DFT results

Formula  Space group  Method  Remark  V/N [Å³/atom]
orthorhombic Mn$_{2}$HfWO$_{8}$ (manganese hafnium tungsten oxide)  Cmmm  r2SCAN meta-GGA  not the ground state  11.4
rhombohedral La-Co-Ir compound La$_{2}$CoIr$_{3}$  R$\bar{3}$m  MACE-MPA-0 (machine-learned potential)  -  18.7